Simulation summary

We ran DFT (r2SCAN) on As9 Cs5 Cu15 O40 Rb10 Sb1 (space group Cm, #8) and found that its density ρ is 4.42 g/cc, its E_compound − E_competing phases is 40 meV/atom and its E_coh is 4.02 eV atom⁻¹. When Cd4 O1 Te3 (space group I-42m, #121) is calculated with r2SCAN+rVV10, the density ρ is 6.14 g/cc, the E_compound − E_competing phases is 94 meV/atom and the E_coh is 2.56 eV atom⁻¹. We ran r2SCAN+rVV10 on Bi1 Li1 Se2 (space group R-3m, #166) and found that its density ρ is 6.50 g/cc, its E_compound − E_competing phases is -23 meV/atom and its E_coh is 3.21 eV atom⁻¹. When Ir1 O4 Ti1 (space group Cmmm, #65) is calculated with DFT (r2SCAN), the density ρ is 7.94 g/cc, the E_compound − E_competing phases is 72 meV/atom, the E_coh is 5.93 eV atom⁻¹ and the N(EF) is 0.38 per eV per atom. We ran r2SCAN+rVV10 on C20 Cs1 Hf25 Sb10 (space group C2/m, #12) and found that its density ρ is 9.75 g/cc, its E_compound − E_competing phases is 4 meV/atom, its E_coh is 7.21 eV atom⁻¹ and its N(EF) is 0.16 per eV per atom. When CaMg14CoO16 (space group Pmmm) is calculated with r2SCAN+U, the density ρ is 3.74 g/cc and the E_compound − E_competing phases is 37 meV/atom. We ran DFT (r2SCAN) on full-Heusler Ru2TiSn and found that its density ρ is 10.02 g/cc, its E_compound − E_competing phases is -137 meV/atom and its E_coh is 5.78 eV atom⁻¹. We ran DFT (r2SCAN) on In15MoO24 (space group C2) and found that its density ρ is 6.98 g/cc, its E_compound − E_competing phases is 22 meV/atom, its E_coh is 4.58 eV atom⁻¹ and its N(EF) is 0.12 per eV per atom. When K2 Mo6 N9 (space group P-62m, #189) is calculated with DFT (r2SCAN), the density ρ is 6.30 g/cc, the E_compound − E_competing phases is 44 meV/atom, the E_coh is 5.16 eV atom⁻¹ and the N(EF) is 0.26 per eV per atom. When Ag1 Cl32 Cs15 I16 Pd8 (space group Cm, #8) is calculated with HSEsol, the density ρ is 4.31 g/cc and the E_compound − E_competing phases is 12 meV/atom. We ran DFT (r2SCAN) on Ba5Pt2Ga2O5 (space group P4/nmm) and found that its density ρ is 7.74 g/cc, its E_compound − E_competing phases is 39 meV/atom, its E_coh is 5.09 eV atom⁻¹ and its N(EF) is 0.16 per eV per atom. We ran DFT (r2SCAN) on TaNb2AuC2S (space group R3m) and found that its density ρ is 10.38 g/cc, its E_compound − E_competing phases is 65 meV/atom, its E_coh is 6.75 eV atom⁻¹ and its N(EF) is 0.48 per eV per atom. We ran r2SCAN+rVV10 on Hf22 Li1 Rb7 Te48 (space group P1, #1) and found that its density ρ is 6.67 g/cc, its E_compound − E_competing phases is 24 meV/atom and its E_coh is 4.54 eV atom⁻¹. When Ga1 Mo6 N2 Zn3 (space group R32, #155) is calculated with DFT (r2SCAN), the density ρ is 9.26 g/cc, the E_compound − E_competing phases is 69 meV/atom, the E_coh is 4.42 eV atom⁻¹ and the N(EF) is 0.60 per eV per atom. When Hf1 Pd1 Zr1 (space group P4/nmm, #129) is calculated with DFT (PBEsol), the density ρ is 10.87 g/cc, the E_compound − E_competing phases is 60 meV/atom and the N(EF) is 0.77 per eV per atom. When CuAl2PN4 (space group Pnma) is calculated with DFT (r2SCAN), the density ρ is 4.17 g/cc, the E_compound − E_competing phases is 34 meV/atom and the E_coh is 5.17 eV atom⁻¹.